| Formula | Symmetry | System | Functional | Result |
|---|---|---|---|---|
| MgTa2N4 | Cmcm | (130) surface, ending in N over Mg | r2SCAN meta-GGA | outer atoms move out from slab middle (N) 0.03 Å |
| Ag2HgGeSe2S2 | Fmm2 | (010) surface, ending in half a plane of Ag over Se | r2SCAN+rVV10 | outer atoms move out from slab middle (Ag) -0.91 Å |
| Hf2Ga | I4/mcm | (101) surface, ending in Hf over Ga | r2SCAN meta-GGA | outer atoms move out from slab middle (Hf) -0.20 Å |
| ZrVP | Pnma | (210) surface, ending in P over Zr | r2SCAN meta-GGA | outer atoms move out from slab middle (P) -0.01 Å |
| In3AsSe2S(110) | Pmn2_1, #31 | top layer S, then InSe | r2SCAN+rVV10 | outer atoms move out from slab middle (S) -0.03 Å |
| CrH2(100) | I4/mmm, #139 | top layer a half layer of CrH2, then CrH2 | r2SCAN meta-GGA | outer atoms move out from slab middle (Cr) -0.25 Å; outer atoms move out from slab middle (H) -0.01 Å |
| VMnAs(110) | P4/nmm, #129 | top layer a half layer of V, then MnAs | r2SCAN meta-GGA | outer atoms move out from slab middle (V) -0.12 Å |
| SrAl2H2(10-11) | P-3m1, #164 | top layer H, then Al | r2SCAN meta-GGA | outer atoms move out from slab middle (H) -0.17 Å |
| Ta2C(100) | Pnma, #62 | top layer Ta, then C | r2SCAN meta-GGA | outer atoms move out from slab middle (Ta) -0.19 Å |
| CaZnO2(100) | Pnma, #62 | top layer O, then CaZn | r2SCAN meta-GGA | outer atoms move out from slab middle (O) -0.11 Å |
| Cs2CoF6 | Fm-3m | (111) surface, ending in Cs over 3 F | r2SCAN+U | outer atoms move out from slab middle (Cs) -0.09 Å |
| Ca3MgNi2 | C2/m | (100) surface, ending in Ca over Ca and Ca | r2SCAN+rVV10 | outer atoms move out from slab middle (Ca) -0.07 Å |
| fluorite-type PtAl2(100) | - | top layer a half layer of Pt, then 2 Al | r2SCAN meta-GGA | outer atoms move out from slab middle (Pt) -0.20 Å |
| antiperovskite Mn3CuN | Pm-3m | (110) surface, ending in half a plane of Mn over MnCuN | r2SCAN meta-GGA | outer atoms move out from slab middle (Mn) -0.36 Å |
| La3Mn2Sb3O14 | R-3m | (11-20) surface, ending in half a plane of La2Sb2 over 2 O | r2SCAN+U | outer atoms move out from slab middle (La) -0.19 Å; outer atoms move out from slab middle (Sb) -0.20 Å |
| Sr2Ni(PO4)2(100) | P2_1/c, #14 | top layer a half layer of Sr2O2, then PO | r2SCAN+U | outer atoms move out from slab middle (Sr) -0.23 Å; outer atoms move out from slab middle (O) 0.08 Å |
| NaAuS4O14(10-1) | P2_1/c, #14 | top layer a half layer of O, then O, S, 2 O, a half layer of O, S, a half layer of O, O, O, NaAu, O, S, O, O, 2 O, a half layer of O and S | r2SCAN meta-GGA | outer atoms move out from slab middle (O) -0.05 Å |
| Sr3Ga4(011) | Immm, #71 | top layer a half layer of Sr, then Sr and Ga | r2SCAN meta-GGA | outer atoms move out from slab middle (Sr) -0.36 Å |
| fluorite-type AuGa2(111) | - | top layer Ga, then Au | r2SCAN meta-GGA | outer atoms move out from slab middle (Ga) -0.06 Å |
| 2H-BaNiO3 | P63/mmc | (20-21) surface, ending in half a plane of Ni over O | r2SCAN+U | outer atoms move out from slab middle (Ni) -0.27 Å |
| Co2V2O5(SeO3)2 | P21/m | (10-2) surface, ending in 2 O (out of V2O2) over O, 2 V (out of V2O2), 4 O, Co2O, Se, O, O2Se, O2Se, O, Se, Co2O, 4 O and V2O2 | r2SCAN+U | outer atoms move out from slab middle (O) -0.01 Å |
| LuWO4(010) | P2/c, #13 | top layer 2 O, then Lu | r2SCAN+U | outer atoms move out from slab middle (O) 0.01 Å |
| BaPtCd2(100) | Cmcm, #63 | top layer BaPtCd2, then BaPtCd2 | r2SCAN meta-GGA | outer atoms move out from slab middle (Ba) -0.04 Å; outer atoms move out from slab middle (Pt) -0.25 Å; outer atoms move out from slab middle (Cd) -0.06 Å |
| MgGe(PO4)2 | C2/m | (10-1) surface, ending in O over 3 O | r2SCAN meta-GGA | outer atoms move out from slab middle (O) 0.41 Å |
| β′-AgZn | Pm-3m | (100) surface, ending in half a plane of Zn over Ag | r2SCAN meta-GGA | outer atoms move out from slab middle (Zn) -0.27 Å |
| Ca2BN2F(100) | Pnma, #62 | top layer Ca, then F | r2SCAN meta-GGA | outer atoms move out from slab middle (Ca) -0.24 Å |
| BaP4Te2 | Pnma | (001) surface, ending in P over P and BaTe | r2SCAN+rVV10 | outer atoms move out from slab middle (P) 0.06 Å |
| Ga2SnO4(120) | Ama2, #40 | top layer a half layer of O, then O and Ga | r2SCAN meta-GGA | outer atoms move out from slab middle (O) -0.06 Å |
| CaReO4Cl·2H2O(110) | Cmcm, #63 | top layer Ca, then O | r2SCAN meta-GGA | outer atoms move out from slab middle (Ca) -0.32 Å |
| ordered MgTe0.5S0.5(001) | I-42d, #122 | top layer a half layer of Mg, then TeS | r2SCAN+rVV10 | outer atoms move out from slab middle (Mg) -1.55 Å |
| orthorhombic AgGaS2(010) | - | top layer S, then AgGa | r2SCAN meta-GGA | outer atoms move out from slab middle (S) 0.36 Å |
| CsCl-type HoAu(111) | - | top layer a half layer of Au, then Ho | r2SCAN meta-GGA | outer atoms move out from slab middle (Au) -0.40 Å |